PBE run on Fe₄Co [#12] (remark: doubtful) finished: electronic density of states near the Fermi level (within about 0.2 eV) = 1.630 states/eV per atom
r2SCAN run on Si2CGe [P3m1] finished: electronic density of states near the Fermi level (within about 0.2 eV) = 0.179 states/eV per atom, Fermi-surface average of vF = 4.718 10⁵ m/s
PBE run on NbPSe [Immm], (001) surface, 18.6 Å film finished: electronic density of states near the Fermi level (within about 0.2 eV) = 0.505 states/eV per atom
PBEsol run on CoPt2Ni2 [Imm2], (010) surface, 5.4 Å film finished: electronic density of states near the Fermi level (within about 0.2 eV) = 1.347 states/eV per atom, spin polarization P close to the Fermi level = -56.66 %, max. atomic spin moment ms = 2.053 Bohr magnetons
LDA run on Au (gold) [#139] finished: electronic density of states near the Fermi level (within about 0.2 eV) = 0.288 states/eV per atom, Fermi-surface average of vF = 13.63 10⁵ m/s
r²SCAN+rVV10 run on TiSnS2Se2 [Cm], sheet, 1 layer finished: electronic density of states near the Fermi level (within about 0.2 eV) = 0.183 states/eV per atom
PBE run on GeSb₂Te₄ (GST124) [#166] (remark: doubtful) finished: electronic density of states near the Fermi level (within about 0.2 eV) = 0.323 states/eV per atom
WC run on CoSi₂ (cobalt disilicide), film with its surfaces parallel to the (111) planes, ≈12-Å-thick layer finished: electronic density of states near the Fermi level (within about 0.2 eV) = 0.531 states/eV per atom
PBE run on Cu2As [P4/nmm], (001) surface, 11.9 Å film finished: electronic density of states near the Fermi level (within about 0.2 eV) = 0.424 states/eV per atom
LDA run on PtTe2, (10-10) film, about 14 Å thick (remark: doubtful) finished: electronic density of states near the Fermi level (within about 0.2 eV) = 0.353 states/eV per atom
r2SCAN run on GeSi₂C₂Sn [#119], (100) surface, 5.2 Å thin film (remark: doubtful) finished: electronic density of states near the Fermi level (within about 0.2 eV) = 0.389 states/eV per atom
LDA run on FeB (iron monoboride) [#62], (001) surface, 4.0 Å thin film finished: electronic density of states near the Fermi level (within about 0.2 eV) = 0.551 states/eV per atom, spin polarization P close to the Fermi level = -25.99 %, max. atomic spin moment ms = 2.173 Bohr magnetons
LDA (VWN) run on ZrGa2-type TiAl₂, (010) surface, 18.2 Å thin film finished: electronic density of states near the Fermi level (within about 0.2 eV) = 0.474 states/eV per atom
PBE+D3(BJ) run on 1T-PtSSe (remark: doubtful) finished: electronic density of states near the Fermi level (within about 0.2 eV) = 0.151 states/eV per atom
PBEsol run on Ni₂AgSn [#225], (110) surface, 4.3 Å thin film finished: electronic density of states near the Fermi level (within about 0.2 eV) = 0.548 states/eV per atom
PBE run on SrZrAl₂Ge₂ [#44], (010) surface, 4.2 Å thin film finished: electronic density of states near the Fermi level (within about 0.2 eV) = 0.669 states/eV per atom
PBEsol run on In₂NSb [#160], (11-20) surface, 5.8 Å thin film finished: electronic density of states near the Fermi level (within about 0.2 eV) = 0.222 states/eV per atom
optB88-vdW run on PbGeCSi [#156], (11-20) surface, 5.7 Å thin film finished: electronic density of states near the Fermi level (within about 0.2 eV) = 0.399 states/eV per atom
AM05 run on PbCdTe₂ [#166], (11-20) surface, 9.0 Å thin film (remark: doubtful) finished: electronic density of states near the Fermi level (within about 0.2 eV) = 0.343 states/eV per atom
optB88-vdW run on TaMoS4 [Cm], sheet, 1 layer finished: electronic density of states near the Fermi level (within about 0.2 eV) = 0.433 states/eV per atom
r²SCAN+rVV10 run on LiFeAs [P4/nmm], (100) surface, 5.6 Å film (remark: doubtful) finished: electronic density of states near the Fermi level (within about 0.2 eV) = 0.863 states/eV per atom
PBE run on FeB-type titanium monosilicide [#62], (010) surface, 3.6 Å thin film finished: electronic density of states near the Fermi level (within about 0.2 eV) = 0.848 states/eV per atom
PBEsol run on CoNiAl₂ [#4], (001) surface, 9.1 Å thin film finished: electronic density of states near the Fermi level (within about 0.2 eV) = 0.629 states/eV per atom
PBEsol run on B2 nickel monoaluminide, (110) surface, 10.2 Å thin film finished: electronic density of states near the Fermi level (within about 0.2 eV) = 0.509 states/eV per atom